hydroxylated monoclinic ZrO2(-111) with 4.5 bridging OH nm⁻², MoCl5 adsorbed on a full inhibitor layer of acetic acid (bound by AcOH + OH* → C2H3O2* + H2O; 4.5 per nm²), 1.33 nm² periodic slab model; transition-state theory on HSE06-D3(BJ)//r2SCAN+rVV10 (remark: not checked against measurements; with estimated vibrations); Arrhenius activation energy of molecular desorption (400 °C): 0.74 eV; log10 of the rate constant of molecular desorption in s⁻¹ (250 °C): 9.4; log10 of the rate constant of molecular desorption in s⁻¹ (400 °C): 11.0; log10 of the rate constant of molecular desorption in s⁻¹ (550 °C): 12.0
the gas-phase dissociative ionization e⁻ + Mo(NtBu)(NMe2) → Mo(NMe2) + NtBu⁺ (rearranged) + 2 e⁻; r2SCAN-D4//ωB97X-D3(BJ) (remark: not checked against measurements); thermochemical threshold energy at 0 K: 10.52 eV
otherwise H-covered 4H-SiC(0001), reaction H2(g) + Cl* → H* + HCl(g) (exchange with a surface group; the two bonds swap partners) at a surface Si atom, co-adsorbed H on an adjacent Si, slab supercell with 0.98 nm² surface area per side; r2SCAN+rVV10; H-Si distance at the transition state (a bond that the reaction forms): 1.75 Å; H-Cl distance at the transition state (a bond that the reaction forms): 1.63 Å; H-H distance at the transition state (a bond that the reaction breaks): 0.90 Å; Si-Cl distance at the transition state (a bond that the reaction breaks): 2.75 Å; lower bound on the transition state's imaginary frequency: 635 cm-1
Dy-doped rutile TiO2 with 1 Dy replacing Ti and 1 interstitial H per 8 formula units, lowest-energy configuration found, relaxed to zero stress, space group P1, parent rutile axes with a ≤ b; PBEsol (remark: the same calculation in r2SCAN+rVV10 missed its lab check; the cell is polar, so this may be a frozen ferroelectric's response; undoped rutile TiO2 comes out much too soft); soft-mode frequency along a: 178 cm-1; soft-mode frequency along b: 178 cm-1; soft-mode frequency along c: 103 cm-1; soft-mode share of the ionic permittivity along a: 0.55; soft-mode share of the ionic permittivity along b: 0.48; soft-mode share of the ionic permittivity along c: 0.22
fluorine-on-oxygen substitutional defect in InGaZnO4 (amorphous, low density, 4.75 g/cm³), avg. over sites; HSE06 (remark: a learned potential made the glass; not checked against measurements); reaction energy of filling the O vacancy (negative if favourable) (from ½F2, charge 0 when empty and +1 when filled, Fermi level at the conduction band minimum): -4.06 eV
NiAl(110) (clean surface), reaction Mo(CO)6 → Mo(CO)5* + CO*, 0.92 nm² slab cell, gas phase at 10 Pa; transition-state theory on optB88-vdW//r2SCAN+rVV10 (remark: r2SCAN+rVV10 missed its lab check on sticking probabilities; the product can fall back, so it assumes a further step that takes 1 s); log10 of the net rate per site in s⁻¹, ignoring competing reactions (150 °C): 1.6; log10 of the net rate per site in s⁻¹, ignoring competing reactions (250 °C): -0.1; log10 of the net rate per site in s⁻¹, ignoring competing reactions (350 °C): -2.2; log10 of the net rate per site in s⁻¹, ignoring competing reactions (450 °C): -3.8
2H-tungsten disulfide, Ca substitutional on W; r2SCAN+rVV10 with HSE06 band edges; highest stable charge: 0.00 e; lowest stable charge: -2 e
CsCl-type RuAl(110) / Si (7.9 atoms/nm²) / CsCl-type RuAl(110) stack, stacking from bottom to top, close-packed rows parallel; r2SCAN + Landauer transport (remark: this method missed its lab check on sharp joins of pure metals; an idealized interface; it has moments that may be an artifact); specific resistance: 1.66 fΩ m²; mean electron reflection probability: 69.3 %; Landauer conductance per area: 0.4167 ×10¹⁵ S/m²
(001)-oriented LaNiO3/P4mm-KNbO3/LaNiO3 heterostructure with NiO2-terminated electrodes under short-circuit boundary conditions, 17-cation-layer film, KO termination, LaNiO3 (cubic perovskite) strained to the film lattice, abrupt monodomain model; r2SCAN+rVV10 (remark: not checked against measurements); lower principal strain of the electrode to fit the film (positive if tensile): 4.6 %; higher principal strain of the electrode to fit the film (positive if tensile): 4.6 %
pristine copper (111) substrate, Cl atom (in ClH2Si; bonded to Si) of reacted SiH3Cl (split into ClH2Si (on Cu) and H (on Cu)), coverage 1.14 × 10¹⁴ cm⁻²; PBEsol ΔSCF on r2SCAN+rVV10 geometries (remark: not checked against measurements; other products may be lower); core-level Cl 2p3/2 binding-energy shift (relative to Cl bonded to Si in gaseous SiH3Cl, after adding the adsorbate-free surface's work function): -2.49 eV
clean (110) surface of molybdenum, MoO2Cl2 adsorbed on a full inhibitor layer of diethyl sulfide (bound by Et2S → C2H5S* + C2H5*; 2.6 per nm²), 1.54 nm² periodic slab model; r2SCAN+rVV10 (remark: the inhibitors move aside, over an unknown barrier); shortest distance from the molecule's O to the surface's Mo: 2.02 Å; shortest distance from the molecule's Mo to the surface's Mo: 2.54 Å; height of the precursor's Mo above the undisturbed layer's top heavy atom: -2.3 Å; net Bader charge of the adsorbed molecule: -2.05 e
dissociative electron attachment to gas-phase ZnCl2(NH3) giving ZnCl(NH3)⁻ (a weakly bound complex of fragments) + Cl; B2GP-PLYP-D3(BJ)//ωB97X-D3(BJ) (remark: not checked against measurements); thermochemical threshold energy at 0 K: 2.83 eV
gas-phase reaction GeCl(OH)3 → Ge(OH)3 + Cl; ωB97M(2)//PBE0-D3(BJ); bond dissociation enthalpy at 298 K: 404.6 kJ/mol
tetragonal (P42/nmc) Hf0.5Zr0.5O2 with Y on 6.25% of the cation sites, Gd on 6.25% of the cation sites and compensating vacancies on 3.12% of the O sites, stress-free, one quasi-random Hf14Zr14Y2Gd2O62 cell; r2SCAN+rVV10 (remark: not checked against measurements; the tetragonal cell is distorted, and is tetragonal only on average; nearer to cubic than to tetragonal); Hill bulk modulus: 217 GPa; Hill shear modulus: 84 GPa
the gas-phase reaction Al(N(CH3)2)2(EtCp) → Al(N(CH3)2)2 + EtCp; rev-vdW-DF2//PBE0-D3(BJ) (remark: not checked against measurements); reaction enthalpy at 298 K: 284.5 kJ/mol
rhodium metal, Rh-vacancy-assisted migration of Rh-site Ni, path: the lowest for long-range travel; PBEsol (remark: this method missed its lab check); lowest principal value of the saddle's elastic dipole less the ground state's orientation average (positive if it expands the crystal): -0.4 eV; middle principal value of the saddle's elastic dipole less the ground state's orientation average (positive if it expands the crystal): 0.6 eV; highest principal value of the saddle's elastic dipole less the ground state's orientation average (positive if it expands the crystal): 11.2 eV